Crystal; Space group; System; Method; Remark; Result; expt.
Cs2VO3F; Cm; -; r²SCAN+rVV10; -; net magnetic moment 0.00 μB per atom; -
Te2O3F2; Pmn21; -; r²SCAN+D4; -; calculated band gap 3.94 eV; -
Cu2GaAlSe2S2; C2; -; r²SCAN; without LO-TO splitting; highest zone-center phonon frequency 417 cm⁻¹; -
La2MgO4; Cmce; -; LDA; -; volume 13.1 Å³ per atom; -
KBiTi2O6; I4mm; -; at 0 K, r²SCAN; -; "largest clamped Pockels coefficient r 42.02 pm/V; clamped n³r in the best direction 463.5 pm/V; largest clamped n³r over the permittivity along the field 13.69 pm/V"; -
Ca4BiSbO; I4mm; -; r²SCAN, for one domain at 0 K; -; size of the longitudinal piezoelectric coefficient d along c 30.3 pC/N; -
KMgHF2; Pmma; -; the Bethe-Salpeter equation (on r²SCAN's bands); -; "total oscillator strength of the first bright exciton 5.78 per nm³; height of the lowest singlet exciton above the lowest triplet 665.9 meV; best-polarised oscillator strength of the first bright exciton 17.3 per nm³; binding energy of the lowest singlet exciton by the Bethe-Salpeter equation 1.288 eV; height of the first bright exciton above the lowest singlet 0.000 meV"; -
cotunnite (lead dichloride); Pnma; temperature: 300, carriers: holes, doping: 19; r²SCAN's bands with HSE06's correction to the gap (with spin-orbit coupling); -; calculated band gap with spin-orbit coupling 4.08 eV; band gap = 4.86 eV (orthorhombic, 5 K, from n=1 and n=2 excitons, assumed hydrogenic, exciton series)
LiPt; P63/mmc; -; PBEsol; -; "phonon-limited resistivity at 300 K along the best direction 3.28 μΩ cm; ratio of the highest to the lowest resistivity by direction 3.49; resistivity at 300 K of a square wire 8 nm wide 7.8 μΩ cm"; -
LiBeP; P4/nmm; temperature: 600, doping: 20; scattering in proportion to the density of states in r²SCAN with spin-orbit coupling; -; "Seebeck coefficient with 10²⁰ electrons per cm³ at 600 K, with scattering in proportion to the density of states -120 μV/K; Seebeck coefficient with 10²⁰ holes per cm³ at 600 K, with scattering in proportion to the density of states 135 μV/K"; -
Na3Pb2Cl7; Cm; -; PBEsol; -; volume 24.9 Å³ per atom; -
MgCd2MnTe4; I-42m; -; r²SCAN+rVV10; -; "density 5.06 g/cm³; energy above competing phases 9 meV/atom; cohesive energy 2.89 eV/atom"; -
La2YFeN4; Pmmm; -; r²SCAN; -; formation energy -1.33 eV per atom; -
SrHgO2; R-3m; -; r²SCAN+rVV10, averaged at 300 K; -; mean hole mass 1.63 mₑ; -
lithium rhenate(VII) (LiReO4); I41/a; -; r²SCAN; -; "density 5.55 g/cm³; energy above competing phases 69 meV/atom; cohesive energy 5.34 eV/atom"; LiReO4 (P-1): density = 4.81 g/cm³
sulvanite Cu3VS4; P-43m; -; r²SCAN; without LO-TO splitting; highest zone-center phonon frequency 452 cm⁻¹; -